DFT results

crystal	symmetry	case	functional	remark	result
KMnCO3F	P-6c2	neutral O-site vacancy, cell size N_atoms = 42	PBEsol+U	not the ground state	net spin moment of the cell 30 μB; largest spin moment on one atom 4.720 μB
PtSiS	-	(100) surface slab, about 9 Å thick, with tellurium in place of the outermost sulfur	DFT (r2SCAN)	-	electron affinity 4.56 eV
ordered Cd0.5Hg0.25Zn0.25Te	R3m	Al substitutional on Hg, 1 of 4 replaced	optB88-vdW	doubtful: it includes the strain energy of another functional's geometry	substitution energy -0.48 eV
Pt2NiAg(11-20) surface	R-3m	film 6.8 angstroms in thickness	hybrid DFT (HSE06)	-	density of states within about 0.2 eV of the Fermi level 0.352 states/eV per atom; spin polarisation near the Fermi level -4.32 %; largest spin moment on one atom 1.471 μB
ordered WRu3Si0.5Ge1.5	I4mm	-	PET-OMat-S (machine-learned potential)	-	bulk modulus 244 GPa
Tl2ZnF4	I4/mmm	(001) surface, 13.8 Å film	HISS	-	ionization energy 7.17 eV
YbPdPb	P-62m	-	HSE12s	-	density of states within about 0.2 eV of the Fermi level 0.367 states/eV per atom
Hf2S3	R-3	neutral H interstitial defect, 30-atom supercell, S-rich conditions	r2SCAN+SOC	doubtful: it includes the strain energy of another functional's geometry	defect formation energy 0.51 eV
BaIrP	P213	Sb substituting for P, 1 in 16	HSEsol	-	density of states within about 0.4 eV of the Fermi level 0.242 states/eV per atom
VW4CN4	P3m1	neutral W-site vacancy (site 4 of 4), cell size N_atoms = 40	DFT (r2SCAN)	-	density of states within about 0.4 eV of the Fermi level 0.329 states/eV per atom
VNi14Ge	P4/mmm	neutral Ni-site vacancy (site 3 of 5), cell size N_atoms = 32	DFT (r2SCAN)	doubtful	mean outward shift of the defect site's first shell of neighbours -0.021 Å; largest shift of a host atom 0.033 Å
Ba2MgAl7	P-4m2	-	DFT (r2SCAN)	-	density of states within about 0.4 eV of the Fermi level 0.268 states/eV per atom
ordered Cd0.6Hg0.4S0.8Se0.2	I-4m2	-	PET-MAD-S 1.6+D3(BJ) (machine-learned potential)	-	lowest optical phonon at the zone centre (negative if imaginary) 14.60 cm⁻¹
RuCuZn2	R-3m	-	DFT (PBEsol)	-	volume 12.9 Å³/atom
V3Cr4	R-3	Sn substitutional on vanadium, 1 of 12 replaced	DFT (r2SCAN)	-	lattice constant a 10.88 Å; lattice constant c 5.029 Å; mean distance from the doped site to its 8 nearest neighbours 2.612 Å; change in volume per atom 2.327 %
Sc2ZnGa	P4/mmm	Si substituting for Ga, 1 in 8	DFT-LDA	-	density of states within about 0.4 eV of the Fermi level 0.660 states/eV per atom